Computed values

Formula, Space group, System, Functional, Remark, Result
reaction AlH3(N(CH3)3)* → AlH2(N(CH3)3)* + H* on Rh(111) precovered with 1.9 acac per nm², -, "1.57 nm² cell, acac: acetylacetonate", r2SCAN+rVV10//rev-vdW-DF2, the same calculation in rev-vdW-DF2 missed its lab check on clean surfaces' barriers; the slab's lower magnetic state isn't used; the clean surface's cell may differ in width, "energy of the transition state less that on the clean surface, both relative to the gas 0.36 eV"
amorphous In-Zn oxide (In:Zn = 1:1), -, "O atom (bonded to 4 Zn; to 3 Zn without the defect; 2.62 Å from the defect) at an O vacancy with one H 2.2 Å away (charge -1; as H on metal; the missing O was bonded to 2 In and 1 Zn; the metals nearest to the vacant site are Zn at 1.7 Å, In at 1.7 Å, In at 1.9 Å, Zn at 3.1 Å and Zn at 3.5 Å)", LAK on r2SCAN geometries, "such values missed their lab check; a learned potential made the glass; it may ionize in a larger cell; metals trap two of the electrons, and in HSE06 such forms are almost never as stable as charge +1", quadrupole coupling C_Q of ¹⁷O 3.36 MHz
amorphous ternary oxide containing gallium and zinc in a mole ratio of 1 to 2, -, "H atom (neighbours Zn at 1.64 Å (which has 2 O), Zn at 1.82 Å (3 O); nearest O at 2.62 and 2.69 Å) at an O vacancy holding one H (charge 0; as H on metal; the missing O was bonded to 4 Zn; nearest metals Zn at 1.5 Å, Zn at 1.6 Å, Zn at 1.8 Å, Zn at 2.4 Å and Zn at 3.5 Å)", DFT-r2SCAN, not checked against measurements; a learned potential made the glass; this form is never the stable one in HSE06, isotropic ¹H hyperfine coupling 286 MHz; principal ¹H hyperfine value (smallest in size) 284 MHz; principal ¹H hyperfine value (middle in size) 286 MHz; principal ¹H hyperfine value (largest in size) 289 MHz
gallium substituting for hafnium near the interface of amorphous HfO2 on amorphous In3GaZn2O8, -, "1.4 Å into the amorphous HfO2 from interface 1, at a site bonded to 6 O", DFT-HSE06, one site in one model, "net spin moment (charge state -1) 0.00 μB; length of the Ga atom's shortest bond, to O (charge state -1) 1.901 Å; intrinsic atomic orbital (IAO) charge of the Ga atom (charge state -1) 1.06 e"
amorphous Ga-Zn oxide (Ga:Zn = 2:1), -, "O atom (bonded to 2 Ga and 2 Zn; to 1 Ga and 2 Zn without the defect; 3.80 Å from the defect) at an O vacancy with one H 2.5 Å away (charge -1; as H on metal; the missing O was bonded to 2 Ga and 2 Zn; the metals nearest to the vacant site are Zn at 1.6 Å, Ga at 2.1 Å, Ga at 2.2 Å, Zn at 2.4 Å and Ga at 3.6 Å)", DFT-r2SCAN, such values missed their lab check; a learned potential made the glass; metals trap two of the electrons, quadrupole coupling C_Q of ¹⁷O -3.22 MHz; field-gradient asymmetry η 0.29
wurtzite GaN, P63mc, "F on N's site next to P on N's site, charge +1, spin 1/2, about C1 symmetry, nucleus: P with 4 Ga at 2.22 to 2.25 Å, part of the defect, 2.23 Å from the atom with the most spin", DD-PBE0 on HSE06 geometries, this charge is never the stable one; the isotropic part lacks core polarization, isotropic ³¹P hyperfine coupling a 31.7 MHz; axial ³¹P hyperfine coupling b (A∥ = a + 2b) 9.74 MHz
β-Ga2O3, -, "O(i)–S(O), in its lowest form at each charge", DFT-HSE06, not checked against measurements, relaxation volume (charge 0) 20.0 Å³; slope of the formation energy with tensile biaxial strain in the (001) plane (charge 0) -229 meV/%; slope of the formation energy with tensile strain under uniaxial stress along [100] (charge 0) -31 meV/%
amorphous ternary oxide containing indium and zinc in a mole ratio of 1 to 3, -, "In atom (bonded to 5 O; 2.95 Å from the defect) at an O vacancy (charge +2; the missing O was bonded to 2 In and 2 Zn; nearest metals Zn at 2.1 Å, Zn at 2.5 Å, In at 2.5 Å, Zn at 2.9 Å and In at 2.9 Å)", DFT-r2SCAN, "not checked against measurements; a learned potential made the glass; includes a lasting rearrangement of the glass; without the cell's charged background, about 0.2 eV higher per unit of positive charge; with the core hole its sign may differ", initial-state In 1s binding-energy shift (relative to its element's mean in the defect-free film) 0.05 eV; initial-state In 1s binding-energy shift (relative to the same atom without the defect) 0.15 eV
symmetric Σ7 (321)[-111] tilt grain boundary in RuAl (CsCl structure) decorated with Co on Ru sites, -, 1.0 solute atoms per nm², DFT-PBEsol, the functionals differ on the solute's moment, magnetic moment of the Co solute 0.00 μB
the reaction Ru(C6H6)(chd)* → Ru(cyclo[CH2CHCHCHCHCH])(C6H6)* + H* on Ru(0001) precovered with 7.5 CO per nm², -, "1.59 nm² cell, chd: 1,3-cyclohexadiene", optB88-vdW//rev-vdW-DF2, the same calculation in rev-vdW-DF2 missed its lab check on clean surfaces' barriers; any barrier to entering the layer is left out, energy of the transition state relative to the gas-phase reactant -1.00 eV
α-AlF3(01-12) at its fivefold site, -, "reaction Al(SCH3)2* + F* + CH3SH(g) → Al(SCH3)3* + HF(g) at a top Al atom (originally bonded to 5 F), 1.92 nm² cell", rev-vdW-DF2//r2SCAN+rVV10, not checked against measurements; a state may be metastable, reaction energy of the ligand's uptake 1.87 eV
monoclinic HfO2, P21/c, "Ba on Hf's site next to Ta on Hf's site, charge -2, spin 1/2, about C1 symmetry, nucleus: Hf with 7 O at 2.04 to 2.24 Å, 4.02 Å from the atom with the most spin", DFT-HSE06, -, net spin on the atom (in its Voronoi cell) 0.004 electrons; net d spin on the atom (in its PAW sphere) 0.004 electrons
"aluminum- and tungsten-codoped HfO2, space group Pbcn (No. 60), cation-site fractions 6.25% Al and 3.12% W", -, "stress-free, one quasi-random Hf29Al2WO64 cell", r2SCAN+rVV10, -, volume per cation site 35.65 Å³
the reaction N2O* → NO* + N* on Ir(111) precovered with 9.7 O per nm², -, 1.03 nm² cell, r2SCAN+rVV10//rev-vdW-DF2, "the same calculation in rev-vdW-DF2 missed its lab check on clean surfaces' barriers; the layer rearranges into a higher form than its reference, and a lower one may exist; the search may have missed a lower arrangement of the layer; it binds differently on the clean surface", "energy of the transition state less that on the clean surface, both relative to the gas 1.46 eV"
otherwise unpassivated AlSb(110) surface, -, "reaction CH3* + H* → CH4(g) (recombinative desorption) at two bonded surface atoms (Al-CH3 and Sb-H), 1.61 nm² cell", HSE06-D3(BJ)//r2SCAN+rVV10, r2SCAN+rVV10 missed its lab check on barriers, activation barrier 1.31 eV; reverse barrier (from the adsorbed products) 1.57 eV
zircon (ZrSiO4), -, "H(i)–V(Zr), charge -3, atom: O with 1 Si at 1.59 Å and 1 Zr at 2.06 Å, 2.2 Å from the defect", DFT-r2SCAN, -, Bader charge of O (ground state) -1.44 e; change in the Bader charge of O (from the perfect crystal) 0.04 e
dissociation of adsorbed Ni(CH2CHCH2)2 into Ni(CH2CHCH2)(CH2CHCH)* and H* on Al-terminated NiAl(100), -, -, RPBE//rev-vdW-DF2, this method puts whole depositions too far uphill, reaction energy (each species adsorbed separately) -0.73 eV
H-covered Ge(111), -, "reaction Si(SiH3)4(g) + H* → Si(SiH3)3* + SiH4(g) (exchange with a surface group; the two bonds swap partners) at a surface Ge atom, 1.25 nm² cell", ωB97M-V//r2SCAN+rVV10, not checked against measurements, reaction energy (from the separated reactants to the separated products) -0.70 eV
β-Si3N4, P63/m, "C on Si's site next to a vacancy of N, on the N site with 3 Si neighbours at a mean 1.74 Å, net spin 0 μB at charge -1 and 1 μB at charge -2, in a metastable form at charge -2", DFT-HSE06, such values missed their lab check, emission width at 0 K (hole capture at charge -2) 0.57 eV
amorphous indium gallium zinc oxide with an atomic ratio of In:Ga:Zn = 2:1:3, -, "Zn atom (bonded to 4 O; to 5 O without the defect; 3.64 Å from the defect) at interstitial H (charge -1; as H on metal; nearest metals Zn at 1.7 Å, Zn at 1.8 Å, Zn at 1.9 Å, Ga at 3.5 Å and In at 3.5 Å)", LAK on r2SCAN geometries, such values missed their lab check; a learned potential made the glass; usually not the lowest form at this charge; includes a lasting rearrangement of the glass, quadrupole coupling C_Q of ⁶⁷Zn -22.1 MHz
Nb4N3, I4/mmm, "dissolved Au, rich limits set by the pure elements or spontaneous vacancies, ignoring other compounds", DFT-r2SCAN, this method missed its lab check; this route is in doubt, "equilibrium activation energy of diffusion by Nb vacancies, from its most stable site (Nb-rich) 4.86 eV; equilibrium activation energy of diffusion by Nb vacancies, from its most stable site (N-rich) 3.23 eV"
amorphous indium gallium zinc oxide with an atomic ratio of In:Ga:Zn = 1:2:1, -, "O atom (neighbours Ga at 1.85 Å (which has 4 O), Ga at 1.86 Å (4 O), Zn at 2.00 Å (4 O); 3.36 Å from the defect) at an O vacancy (charge +2; the missing O was bonded to 2 Ga and 1 Zn; nearest metals Zn at 2.1 Å, Ga at 2.3 Å, Ga at 2.9 Å, Ga at 3.0 Å and Zn at 3.7 Å)", LAK on r2SCAN geometries, such values missed their lab check; a learned potential made the glass, quadrupole coupling C_Q of ¹⁷O -2.72 MHz; field-gradient asymmetry η 0.69
"capacitor at V = 0 (film: wurtzite Al0.67Sc0.33N (0001), both electrodes: CoSi2 (111) with Si termination)", -, "8 cation planes thick, ordered alloy with zigzag chains of the rarer cation, fluorite-type CoSi2 strained to fit the film, abrupt single-domain model, polarized from bottom to top, with one N vacancy in the outermost layer at the bottom interface, one per 83 Å², neutral cell, planes counted from the interface that the polarization points away from", r2SCAN+rVV10, not checked against measurements; an electrode reconstructed, defect-induced band shift relative to the Fermi level in cation plane 7 0.04 eV; defect-induced band shift relative to the Fermi level in cation plane 8 0.02 eV
"aqueous oxidation of the Ge-Si bond in GeH(SiH3)(OH)-SiH3, a cluster model of SiGe, by peracetic acid with HF", -, "3 further explicit waters, etchant at 1 mol/L, its parts already together, multistep oxidation", ωB97M-V/C-PCM//B3LYP-D4, this method missed its lab check, "Gibbs energy of the reactant complex relative to the separated reactants (25 °C) 26.7 kJ/mol; Gibbs energy of the first transition state relative to the separated reactants (Si-O forms and 3 H transfers, 25 °C) 73.8 kJ/mol; Gibbs energy of the intermediate relative to the separated reactants (with the bond whole, 25 °C) 66.9 kJ/mol; Gibbs energy of the second transition state relative to the separated reactants (Ge-O forms, Ge-Si breaks, O-O breaks and 3 H transfers, 25 °C) 83.5 kJ/mol; Gibbs energy of the product complex relative to the separated reactants (25 °C) -435.1 kJ/mol"
amorphous ternary oxide containing gallium and zinc in a mole ratio of 1 to 5, -, "O atom (bonded to 2 Ga and 1 Zn; 3.46 Å from the defect) at an O vacancy (charge +2; the missing O was bonded to 2 Ga and 1 Zn; nearest metals Ga at 1.9 Å, Zn at 2.2 Å, Zn at 3.3 Å, Zn at 3.5 Å and Zn at 3.5 Å)", HSE06 on r2SCAN geometries, such values missed their lab check; a learned potential made the glass; includes a lasting rearrangement of the glass, quadrupole coupling C_Q of ¹⁷O 5.60 MHz
the gas-phase dissociative ionization e⁻ + PPhCl2 → PPhCl⁺ + Cl + 2 e⁻, -, -, CCSD(T)//ωB97X-D3(BJ), not checked against measurements, thermochemical threshold energy at 0 K 10.74 eV
clean (111)-oriented copper surface, -, "one impact of a neutral 50 eV Ar atom, incident along the normal, on a line that passes 1.39 Å from Cu at the top and 1.43 Å from Cu at the top, slab at 0 K, depths below the host's highest atom, negative above it", r2SCAN molecular dynamics, "one trajectory, not a mean", depth of the projectile (at 0.8 fs) -3.72 Å; depth of the projectile (at 5 fs) -3.07 Å; depth of the projectile (at 9.2 fs) -2.42 Å; depth of the projectile (at 13.4 fs) -1.77 Å; depth of the projectile (at 17.8 fs) -1.12 Å; depth of the projectile (at 22.7 fs) -0.49 Å
MgO, "Fm-3m, No. 225", "struck Mg lattice atom, bonded to 6 O, 184-atom cell at 0 K, kicked along [-1 -0.88 -0.23], 42° from pointing at a bonded neighbour, on a line that passes 0.6 Å from the Mg atom 2.9 Å ahead, one trajectory after a recoil of 74 eV", r2SCAN molecular dynamics, -, distance of the struck atom from its site (at 386.51 fs) 2.87 Å
amorphous indium gallium zinc oxide with an atomic ratio of In:Ga:Zn = 1:4:1, -, "Ga atom (with a share of the trapped electrons; neighbours O at 1.91, 1.95 and 1.95 Å; nearest metal Ga at 2.48 Å; 4.45 Å from the defect) at an O vacancy holding one H (charge -1; as H on metal; the missing O was bonded to 1 In and 3 Ga; nearest metals Ga at 1.8 Å, Ga at 2.0 Å, In at 2.5 Å, Ga at 2.5 Å and Ga at 3.1 Å)", DFT-r2SCAN, "such values missed their lab check; a learned potential made the glass; metals trap two of the electrons, and in HSE06 such forms are almost never as stable as charge +1", quadrupole coupling C_Q of ⁷¹Ga -25.9 MHz; field-gradient asymmetry η 0.52
O vacancy near the interface of HfO2/SiO2 on Si(001), -, "1.8 Å into the amorphous HfO2 from interface 3, the second interface of SiO2 with HfO2, at a site bonded to 3 Hf, Fermi level at the VBM of Si, against O2 molecules", DFT-r2SCAN, one site in one model; a lower structure may be missing; not checked against measurements, formation energy (charge +2) 5.25 eV
nitrided SiO2 film on the polar 4H-SiC surfaces, -, Si atom (bonded to 3 O at 1.61 to 1.63 Å and 1 Si at 2.36 Å; 1.2 Å from the defect's centre; 4.2 Å into the amorphous SiO2 from the interface at the C face (000-1) of 4H-SiC) at an O vacancy (charge 0; 3.4 Å into the amorphous SiO2 from the interface at the C face (000-1) of 4H-SiC) in a stack, HSE06 ΔSCF, atoms' shifts narrowly missed their lab check; one small model of the interface; the frozen core made Si's shifts 12% too large in test molecules; includes this model's interface dipole, core-level Si 2p binding-energy shift (relative to the mean line inside the 4H-SiC without the defect) 1.76 eV
"P42/nmc-phase HfO2 whose cation sites are 6.25% Na and whose O sites are 4.69% vacant, the vacancies compensating the dopant", -, "stress-free, one quasi-random Hf30Na2O61 cell", DFT-PBEsol, "the same calculation in r2SCAN+rVV10 missed its lab check; the tetragonal cell is distorted, and is tetragonal only on average", energy relative to the polar Pca21 phase -42.2 meV per formula unit